Crystal & Symmetry & System & Functional & Remark & Result \\
\hline
(10$\bar{1}$0)-oriented Mn2 Tm1 surface & #194 & terminated by Tm$_2$Mn over Mn & r2SCAN meta-GGA & 4f moments left out & moment within spheres of topmost atoms (Mn) 4.05 μB \\
(0001)-oriented Mn1 O6 Pt1 Te1 surface & #163 & terminated by a half layer of Mn over 3 O & r2SCAN+U & - & moment within spheres of topmost atoms (Mn) 3.98 μB \\
(11$\bar{2}$1)-oriented B6 Mg2 Mo1 surface & #191 & terminated by 3 B over Mg$_2$Mo & r2SCAN meta-GGA & - & moment within spheres of topmost atoms (Mo) 0.01 μB \\
FeO6PtSb(10-10) & P-31c & outermost layer PtO2 (out of PtSbO4), subsurface SbO2 (out of PtSbO4) and Fe2O4 & r2SCAN+U & - & moment within spheres of topmost atoms (Fe) 3.79 μB \\
(001)-oriented Fe1 Si1 Y1 surface & #129 & terminated by Y over Si & r2SCAN meta-GGA & - & moment within spheres of topmost atoms (Fe) 2.82 μB \\
(101)-oriented Fe2 La1 Si2 surface & #139 & terminated by a half layer of La over Fe & r2SCAN meta-GGA & - & moment within spheres of topmost atoms (Fe) 2.56 μB \\
(001)-oriented B4 Mn3 surface & #71 & terminated by Mn over B & r2SCAN meta-GGA & - & moment within spheres of topmost atoms (Mn) 3.17 μB \\
GdCuO2 & R-3m & (01-15) surface, ending in half a plane of Cu over GdO2 & r2SCAN meta-GGA & - & moment within spheres of topmost atoms (Gd) 6.82 μB \\
(11$\bar{1}$)-oriented Cu1 O6 Pt1 Sr3 surface & #15 & terminated by Sr over Sr and 2 O & r2SCAN meta-GGA & - & moment within spheres of topmost atoms (Cu) 0.61 μB \\
Co4Ni3 & Immm & (001) surface, ending in half a plane of Ni over Co, Ni, Co and Co & r2SCAN meta-GGA & - & moment within spheres of topmost atoms (Ni) 0.86 μB; moment within spheres of topmost atoms (Co) 2.05 μB \\
GeVTe3 & P-1 & (01-2) surface, ending in Te over Ge & r2SCAN+rVV10 & - & moment within spheres of topmost atoms (V) 1.58 μB \\
FeTaO$_4$ (iron orthotantalate) & #13 & (001) surface, terminated by 2 O over FeTa & r2SCAN+U & - & moment within spheres of topmost atoms (Fe) 3.88 μB \\
(110)-oriented C1b MnAuSn surface & - & terminated by MnAuSn over MnAuSn & r2SCAN meta-GGA & - & moment within spheres of topmost atoms (Mn) 4.33 μB \\
(001)-oriented C1 Cr2 Si2 Y2 surface & #12 & terminated by Si over Y & r2SCAN meta-GGA & - & moment within spheres of topmost atoms (Cr) 1.86 μB \\
(01$\bar{1}$2)-oriented Ba1 Co1 O2 surface & #152 & terminated by O over O and Co & r2SCAN+U & - & moment within spheres of topmost atoms (Co) 2.29 μB \\
MnPO4·H2O & C2/c & (010) surface, ending in 2 O over 2 H and P & r2SCAN+U & - & moment within spheres of topmost atoms (Mn) 3.29 μB \\
(100)-oriented Cr2 Cu5 O10 surface & #2 & terminated by Cu over O & r2SCAN meta-GGA & - & moment within spheres of topmost atoms (Cu) 0.29 μB \\
(100)-oriented Co6 Ga1 Mn5 surface & #65 & terminated by Co6 Ga1 Mn5 over Co6 Ga1 Mn5 & r2SCAN meta-GGA & - & moment within spheres of topmost atoms (Mn) 3.52 μB; moment within spheres of topmost atoms (Co) 1.71 μB \\
(001)-oriented As2 Eu4 O1 surface & #139 & terminated by Eu over As & r2SCAN+rVV10 & - & moment within spheres of topmost atoms (Eu) 6.75 μB \\
(010)-oriented Ce1 I4 Sr1 surface & #15 & terminated by 2 I over Sr & r2SCAN meta-GGA & - & moment within spheres of topmost atoms (Ce) 1.46 μB \\
(010)-oriented B1 Fe1 Si1 surface & #12 & terminated by B1 Fe1 Si1 over B1 Fe1 Si1 & r2SCAN meta-GGA & - & moment within spheres of topmost atoms (Fe) 1.53 μB \\
(001)-oriented Pr2 Se5 U1 surface & #62 & terminated by Se over 3 Se & r2SCAN+rVV10 & 4f moments left out & moment within spheres of topmost atoms (U) 1.92 μB \\
(100)-oriented C$_2$H$_8$Cl$_2$CuN$_4$ surface & #15 & terminated by CuNCl over N & r2SCAN+rVV10 & - & moment within spheres of topmost atoms (Cu) 0.46 μB \\
KMnF4·H2O & C2/c & (11-1) surface, ending in H over K & r2SCAN+U & - & moment within spheres of topmost atoms (Mn) 3.25 μB \\
(110)-oriented Cu2 Ti1 surface & #63 & terminated by Cu over Ti & r2SCAN meta-GGA & - & moment within spheres of topmost atoms (Ti) 0.68 μB \\
VO$_2$ (vanadium(IV) oxide) & #130 & (110) surface, terminated by 2 O over VO & r2SCAN+U & - & moment within spheres of topmost atoms (V) 0.71 μB \\
(100)-oriented Ba2 Ir3 O10 surface & #12 & terminated by a half layer of O over O & r2SCAN meta-GGA & - & moment within spheres of topmost atoms (O) 0.45 μB; moment within spheres of topmost atoms (Ir) 0.73 μB \\
(10$\bar{1}$)-oriented Ca1 O6 Re1 Sr2 surface & #14 & terminated by O over O and O & r2SCAN meta-GGA & - & moment within spheres of topmost atoms (Re) 0.33 μB \\
(001)-oriented Ag1 Ba2 O8 P2 surface & #12 & terminated by O over O and Ba & r2SCAN meta-GGA & - & moment within spheres of topmost atoms (Ag) 0.44 μB \\
(100)-oriented C4 Co1 Sc3 surface & #71 & terminated by C4 Co1 Sc3 over C4 Co1 Sc3 & r2SCAN meta-GGA & - & moment within spheres of topmost atoms (Co) 1.24 μB \\
(010)-oriented Ca2 O6 Pt1 Rh1 surface & #12 & terminated by Ca2 O6 Pt1 Rh1 over Ca2 O6 Pt1 Rh1 & r2SCAN meta-GGA & - & moment within spheres of topmost atoms (Rh) 0.38 μB \\
(100)-oriented Te4 V1 surface & #124 & terminated by Te over Te and V & r2SCAN+rVV10 & - & moment within spheres of topmost atoms (V) 1.78 μB \\